Computed values

Formula  Symmetry  System  Method  Remark  Defect formation energy with EF halfway between the VBM and CBM [eV]
CdGaSbSe  R3m  F on Se's site, in the growth that favours it most  r2SCAN+rVV10 with HSE06 band edges  -  1.29
InGeSe  R-3m  substitutional arsenic impurity at the selenium site, defect formation energy minimized over growth conditions  r2SCAN+rVV10 with HSE06 band edges  -  0.64
NZP-type RbZr2(PO4)3  -  hydrogen in an interstitial position, defect formation energy minimized over growth conditions  r2SCAN with HSE06 band edges  -  1.25
BiCuPdSe3  P212121  Pd on Cu's site, in the growth that favours it most  r2SCAN with HSE06 band edges  -  0.82
Tb2SiCl2  P-3m1  terbium vacancy, defect formation energy minimized over growth conditions  r2SCAN+rVV10 with HSE06 band edges  -  3.68
Ca3AsCl3  Pm-3m  substitutional oxygen impurity at the chlorine site, defect formation energy minimized over growth conditions  r2SCAN+rVV10 with HSE06 band edges  further charges may be stable  1.52
CaGaO(BO3)  Ccc2  interstitial H, in the growth that favours it most  r2SCAN with HSE06 band edges  -  0.69
Cu3PS4  Pmn2_1  substitutional magnesium impurity at the copper site, 2a site (0, 0.15, 0), most favorable growth conditions for the defect  r2SCAN with HSE06 band edges  further charges may be stable  1.25
Ba2OTe  P4/nmm  tellurium self-interstitial, defect formation energy minimized over growth conditions  r2SCAN+rVV10 with HSE06 band edges  -  2.46
BaCuSi2P3  P21/m  Se on P's site, site 4f at 0.38 0.55 0.25, in the growth that favours it most  r2SCAN with HSE06 band edges  further charges may be stable  1.66
Ag2SiSe3  P2_1/c  selenium vacancy, 4e site at (0.04, 0.75, 0.85), most favorable growth conditions for the defect  r2SCAN with HSE06 band edges  further charges may be stable  1.38
Mg2ZnO3  Cmc2_1  antisite magnesium on the zinc sublattice, defect formation energy minimized over growth conditions  r2SCAN with HSE06 band edges  -  0.16
MgHgSn2As4  I-4  substitutional carbon impurity at the arsenic site, defect formation energy minimized over growth conditions  r2SCAN+rVV10 with HSE06 band edges  -  3.12
K2AuP  Cmcm  substitutional barium impurity at the gold site, defect formation energy minimized over growth conditions  r2SCAN+rVV10 with HSE06 band edges  -  1.79
ilmenite-type TiSnO3  R-3  titanium vacancy, defect formation energy minimized over growth conditions  r2SCAN+rVV10 with HSE06 band edges  further charges may be stable  2.80
SrSc2S4  Pnma  interstitial Sc, in the growth that favours it most  r2SCAN with HSE06 band edges  further charges may be stable  1.47
Mg2HgSe3  Cc  substitutional manganese impurity at the magnesium site, 4a site (0, 0.08, 0), most favorable growth conditions for the defect  r2SCAN+rVV10 with HSE06 band edges  further charges may be stable  -0.07
MgCd7O8  P3m1  substitutional fluorine impurity at the oxygen site, Wyckoff position 1b at (1/3, 2/3, 0.89), growth conditions that minimize the defect formation energy  r2SCAN with HSE06 band edges  Its formation energy is below zero at every Fermi level, so either the crystal takes up this defect in bulk, or a competing phase that would limit it isn't listed  -0.97
CaZn(CO3)2  R-3  Cl on O's site, in the growth that favours it most  r2SCAN with HSE06 band edges  -  2.90
SrAgSF  P4/nmm  Cd on Ag's site, in the growth that favours it most  r2SCAN with HSE06 band edges  further charges may be stable; The perfect crystal gains by a distortion that a defect or a carrier set off in another calculation, so it is probably unstable at 0 K, and these numbers are for the undistorted form  0.62
GaAs  -  substitutional tungsten impurity at the gallium site, defect formation energy minimized over growth conditions  r2SCAN with HSE06 band edges  -  2.67
Cu2Al2Te3S  C2  substitutional magnesium impurity at the copper site, defect formation energy minimized over growth conditions  r2SCAN+rVV10 with HSE06 band edges  -  1.20
orthorhombic CaGeO3 perovskite  -  substitutional nitrogen impurity at the oxygen site, position 8d, fractional coordinates 0.21, 0.54, 0.71, growth limit with the lowest E_form for this defect  r2SCAN with HSE06 band edges  -  3.30
SrSnV2O8  C2/c  Sr vacancy, in the growth that favours it most  r2SCAN with HSE06 band edges  further charges may be stable  2.54
LaBiCu2O2Se2  P4mm  substitutional tin impurity at the bismuth site, defect formation energy minimized over growth conditions  r2SCAN with HSE06 band edges  -  1.74
Ba3In2P4  C2/c  antisite phosphorus on the indium sublattice, defect formation energy minimized over growth conditions  r2SCAN+rVV10 with HSE06 band edges  -  1.08
Ruddlesden–Popper Sr3Ti2O7  -  substitutional lanthanum impurity at the strontium site, 4e site at (0, 0, 0.18), most favorable growth conditions for the defect  r2SCAN with HSE06 band edges  Its formation energy is below zero at every Fermi level, so either the crystal takes up this defect in bulk, or a competing phase that would limit it isn't listed  -1.93
marrite (AgPbAsS3)  -  substitutional nitrogen impurity at the sulfur site, 4e site at (0.38, 0.72, 0.64), most favorable growth conditions for the defect  r2SCAN with HSE06 band edges  -  2.72
BaTeS3  Pnma  substitutional cobalt impurity at the tellurium site, defect formation energy minimized over growth conditions  r2SCAN+rVV10 with HSE06 band edges  -  1.67
MgCd2ZnSe4  I-4  substitutional aluminum impurity at the zinc site, defect formation energy minimized over growth conditions  r2SCAN+rVV10 with HSE06 band edges  -  -0.56
AgScP2S6  P-31c  scandium vacancy, defect formation energy minimized over growth conditions  r2SCAN+rVV10 with HSE06 band edges  further charges may be stable  1.13
MgGeTeO6  P-31c  antisite germanium on the magnesium sublattice, assuming phase equilibrium with the bulk decomposition products  r2SCAN with HSE06 band edges  further charges may be stable  2.12